* amorphous In-Zn oxide (In:Zn = 1:3), O atom (bonded to 2 In and 2 Zn; 2.01 Å from the defect) at an O vacancy holding two H (charge +2; as one H on metal and a hydroxyl; the missing O was bonded to 3 In and 1 Zn; nearest metals Zn at 1.7 Å, In at 2.0 Å, In at 2.6 Å, In at 3.0 Å and In at 3.6 Å): LAK on r2SCAN geometries (remark: such values missed their lab check; a learned potential made the glass) ¹⁷O quadrupolar coupling constant C_Q -3.34 MHz
* amorphous indium gallium zinc oxide with an atomic ratio of In:Ga:Zn = 2:1:3, O atom (bonded to 4 In; to 3 In without the defect; 3.20 Å from the defect) at an O vacancy (charge 0; the missing O was bonded to 3 In and 1 Zn; nearest metals In at 1.7 Å, Zn at 1.9 Å, In at 2.5 Å, In at 2.6 Å and In at 3.2 Å): r²SCAN (remark: such values missed their lab check; a learned potential made the glass; includes a lasting rearrangement of the glass) ¹⁷O quadrupolar coupling constant C_Q -2.36 MHz, EFG asymmetry parameter η 0.86
* amorphous In-Ga-Zn oxide (In:Ga:Zn = 1:3:6), O atom (bonded to 1 Ga and 3 Zn; 3.44 Å from the defect) at interstitial H (charge +1; as a hydroxyl; nearest metals Zn at 2.3 Å, Zn at 2.4 Å, Zn at 2.8 Å, Zn at 2.9 Å and In at 2.9 Å): r²SCAN (remark: such values missed their lab check; a learned potential made the glass) ¹⁷O quadrupolar coupling constant C_Q -2.13 MHz, EFG asymmetry parameter η 0.41
* amorphous indium gallium zinc oxide with an atomic ratio of In:Ga:Zn = 2:3:1, O atom (bonded to 1 In and 2 Ga at 1.86 to 2.08 Å), pristine structure from quench run 3: LAK on r2SCAN geometries (remark: such values missed their lab check; a learned potential made the glass) ¹⁷O quadrupolar coupling constant C_Q 3.96 MHz
* amorphous In-Ga mixed oxide with a molar In-to-Ga ratio of 1:1, O atom (bonded to 2 In and 1 Ga; 3.16 Å from the defect) at an O vacancy (charge +2; the missing O was bonded to 4 In; nearest metals In at 2.1 Å, In at 2.2 Å, In at 2.2 Å, In at 2.2 Å and Ga at 3.4 Å): LAK on r2SCAN geometries (remark: such values missed their lab check; a learned potential made the glass) ¹⁷O quadrupolar coupling constant C_Q 5.06 MHz
* amorphous In2O3, O atom (bonded to 3 In; 2.55 Å from the defect) at interstitial H (charge -1; as H on metal; nearest metals In at 1.9 Å, In at 2.0 Å, In at 2.9 Å, In at 3.3 Å and In at 3.4 Å): r²SCAN (remark: such values missed their lab check; a learned potential made the glass; the structure isn't a minimum in HSE06; usually not the lowest form at this charge) ¹⁷O quadrupolar coupling constant C_Q 4.43 MHz, EFG asymmetry parameter η 0.53
* amorphous In-Ga mixed oxide with a molar In-to-Ga ratio of 2:1, O atom (bonded to 2 In and 1 Ga; 2.72 Å from the defect) at an O vacancy holding one H (charge -1; as H on metal; the missing O was bonded to 2 In and 2 Ga; nearest metals In at 1.9 Å, Ga at 1.9 Å, Ga at 2.1 Å, In at 2.6 Å and Ga at 3.5 Å): LAK on r2SCAN geometries (remark: such values missed their lab check; a learned potential made the glass; metals trap two of the electrons, and in HSE06 such forms are almost never as stable as charge +1) ¹⁷O quadrupolar coupling constant C_Q 5.10 MHz
* amorphous indium gallium zinc oxide with an atomic ratio of In:Ga:Zn = 1:2:1, O atom (bonded to 2 Ga and 1 Zn; 3.78 Å from the defect) at interstitial H (charge -1; as a hydroxyl; nearest metals Zn at 2.3 Å, Ga at 2.6 Å, In at 2.7 Å, In at 2.7 Å and In at 2.8 Å): HSE06 on r2SCAN geometries (remark: such values missed their lab check; a learned potential made the glass; metals trap two of the electrons, and in HSE06 such forms are almost never as stable as charge +1; includes a lasting rearrangement of the glass) ¹⁷O quadrupolar coupling constant C_Q 6.29 MHz
* amorphous Ga-Zn mixed oxide with a molar Ga-to-Zn ratio of 2:1, O atom (bonded to 2 Ga and 1 Zn; 3.11 Å from the defect) at an O vacancy (charge 0; the missing O was bonded to 2 Ga and 1 Zn; nearest metals Ga at 1.7 Å, Zn at 1.7 Å, Ga at 2.4 Å, Ga at 3.2 Å and Ga at 3.5 Å): HSE06 on r2SCAN geometries (remark: such values missed their lab check; a learned potential made the glass) ¹⁷O quadrupolar coupling constant C_Q 6.24 MHz
* amorphous indium gallium zinc oxide with an atomic ratio of In:Ga:Zn = 1:1:2, O atom (bonded to 1 In, 1 Ga and 2 Zn; 3.86 Å from the defect) at interstitial H (charge -1; as a hydroxyl; nearest metals Ga at 2.3 Å, Ga at 2.4 Å, In at 2.8 Å, In at 2.8 Å and Zn at 2.9 Å): r²SCAN (remark: such values missed their lab check; a learned potential made the glass; it may ionize in a larger cell; metals trap two of the electrons, and in HSE06 such forms are almost never as stable as charge +1; includes a lasting rearrangement of the glass) ¹⁷O quadrupolar coupling constant C_Q 2.98 MHz, EFG asymmetry parameter η 0.77
* amorphous indium gallium zinc oxide with an atomic ratio of In:Ga:Zn = 2:1:2, O atom (bonded to 3 In and 1 Zn at 2.06 to 2.23 Å), pristine structure from quench run 5: LAK on r2SCAN geometries (remark: such values missed their lab check; a learned potential made the glass) ¹⁷O quadrupolar coupling constant C_Q -3.50 MHz
* amorphous In-Zn oxide (In:Zn = 1:5), O atom (bonded to 1 In and 3 Zn; 3.36 Å from the defect) at interstitial H (charge +1; as a hydroxyl; nearest metals Zn at 2.4 Å, Zn at 2.5 Å, Zn at 2.5 Å, Zn at 2.6 Å and In at 2.7 Å): LAK on r2SCAN geometries (remark: such values missed their lab check; a learned potential made the glass) ¹⁷O quadrupolar coupling constant C_Q 2.13 MHz
* amorphous In-Zn oxide (In:Zn = 2:1), O atom (bonded to 4 In at 2.07 to 2.40 Å), defect-free, quenched sample 5: LAK on r2SCAN geometries (remark: such values missed their lab check; a learned potential made the glass) ¹⁷O quadrupolar coupling constant C_Q -3.35 MHz
* amorphous Ga-Zn mixed oxide with a molar Ga-to-Zn ratio of 5:1, O atom (bonded to 3 Ga at 1.86 to 1.92 Å) (the lower in coupling of 2 such), pristine structure from quench run 3: LAK on r2SCAN geometries (remark: such values missed their lab check; a learned potential made the glass) ¹⁷O quadrupolar coupling constant C_Q 3.97 MHz
* amorphous In-Ga mixed oxide with a molar In-to-Ga ratio of 3:1, O atom (bonded to 2 In and 2 Ga; 2.52 Å from the defect) at an O vacancy holding one H (charge +1; as H on metal; the missing O was bonded to 3 In and 1 Ga; nearest metals In at 2.1 Å, Ga at 2.2 Å, In at 2.2 Å, In at 2.5 Å and In at 3.4 Å): r²SCAN (remark: such values missed their lab check; a learned potential made the glass) ¹⁷O quadrupolar coupling constant C_Q 1.80 MHz, EFG asymmetry parameter η 0.77
* amorphous InGaZnO4, O atom (bonded to 2 In and 1 Ga; 3.16 Å from the defect) at interstitial H (charge +1; as a hydroxyl; nearest metals Ga at 2.3 Å, In at 2.5 Å, Zn at 2.5 Å, In at 2.8 Å and In at 3.4 Å): HSE06 on r2SCAN geometries (remark: such values missed their lab check; a learned potential made the glass; includes a lasting rearrangement of the glass) ¹⁷O quadrupolar coupling constant C_Q -5.22 MHz
* amorphous Ga-Zn mixed oxide with a molar Ga-to-Zn ratio of 1:1, O atom (bonded to 1 Ga and 2 Zn; to 1 Ga and 3 Zn without the defect; 2.77 Å from the defect) at an O vacancy holding one H (charge +1; as H on metal; the missing O was bonded to 1 Ga and 3 Zn; nearest metals Zn at 1.7 Å, Zn at 2.0 Å, Ga at 2.1 Å, Zn at 2.9 Å and Ga at 3.4 Å): r²SCAN (remark: such values missed their lab check; a learned potential made the glass) ¹⁷O quadrupolar coupling constant C_Q 2.95 MHz, EFG asymmetry parameter η 0.68
* amorphous In-Ga-Zn oxide (In:Ga:Zn = 3:2:1), O atom (bonded to 1 In, 1 Ga and 1 Zn; 3.33 Å from the defect) at interstitial H (charge -1; as H on metal; nearest metals In at 1.8 Å, In at 2.2 Å, Ga at 3.0 Å, Zn at 3.6 Å and In at 3.7 Å): HSE06 on r2SCAN geometries (remark: such values missed their lab check; a learned potential made the glass; usually not the lowest form at this charge; includes a lasting rearrangement of the glass) ¹⁷O quadrupolar coupling constant C_Q 6.33 MHz
* amorphous In-Zn oxide (In:Zn = 5:1), O atom (bonded to 4 In; 3.60 Å from the defect) at an O vacancy with one H 2.8 Å away (charge -1; as H on metal; the missing O was bonded to 3 In; the metals nearest to the vacant site are In at 1.5 Å, In at 1.9 Å, In at 2.3 Å, In at 2.8 Å and In at 3.4 Å): r²SCAN (remark: such values missed their lab check; a learned potential made the glass; metals trap two of the electrons, and in HSE06 such forms are almost never as stable as charge +1) ¹⁷O quadrupolar coupling constant C_Q -2.39 MHz, EFG asymmetry parameter η 0.68
* amorphous In-Ga-Zn oxide (In:Ga:Zn = 1:4:1), O atom (bonded to 2 Ga and 1 Zn; 2.47 Å from the defect) at interstitial H (charge -1; as H on metal; nearest metals Ga at 1.7 Å, Ga at 1.8 Å, Ga at 2.7 Å, Ga at 2.9 Å and Zn at 3.2 Å): LAK on r2SCAN geometries (remark: such values missed their lab check; a learned potential made the glass; usually not the lowest form at this charge) ¹⁷O quadrupolar coupling constant C_Q 5.32 MHz
* amorphous In-Zn oxide (In:Zn = 1:2), O atom (bonded to 4 Zn; 2.44 Å from the defect) at interstitial H (charge +1; as a hydroxyl; nearest metals Zn at 2.4 Å, Zn at 2.4 Å, Zn at 2.5 Å, Zn at 2.6 Å and In at 2.8 Å): r²SCAN (remark: such values missed their lab check; a learned potential made the glass) ¹⁷O quadrupolar coupling constant C_Q -2.61 MHz, EFG asymmetry parameter η 0.34
* amorphous In-Ga mixed oxide with a molar In-to-Ga ratio of 1:5, O atom (bonded to 3 Ga; 3.13 Å from the defect) at an O vacancy holding one H (charge -1; as H on metal; the missing O was bonded to 3 Ga; nearest metals Ga at 1.8 Å, Ga at 1.8 Å, Ga at 2.6 Å, Ga at 3.4 Å and Ga at 3.5 Å): HSE06 on r2SCAN geometries (remark: such values missed their lab check; a learned potential made the glass; metals trap two of the electrons, and in HSE06 such forms are almost never as stable as charge +1; includes a lasting rearrangement of the glass) ¹⁷O quadrupolar coupling constant C_Q 6.48 MHz
* amorphous In-Ga mixed oxide with a molar In-to-Ga ratio of 1:2, O atom (bonded to 2 In and 1 Ga; 3.77 Å from the defect) at interstitial H (charge -1; as a hydroxyl; nearest metals In at 2.5 Å, In at 2.5 Å, In at 2.5 Å, Ga at 2.9 Å and Ga at 3.1 Å): r²SCAN (remark: such values missed their lab check; a learned potential made the glass; metals trap two of the electrons, and in HSE06 such forms are almost never as stable as charge +1; includes a lasting rearrangement of the glass) ¹⁷O quadrupolar coupling constant C_Q 4.95 MHz, EFG asymmetry parameter η 0.51
* amorphous indium gallium zinc oxide with an atomic ratio of In:Ga:Zn = 5:1:3, O atom (bonded to 2 In and 1 Zn at 1.89 to 2.10 Å), pristine structure from quench run 5: r2SCAN with semicore states (remark: such values missed their lab check; a learned potential made the glass; the sign means little, as η is near 1) ¹⁷O quadrupolar coupling constant C_Q 3.22 MHz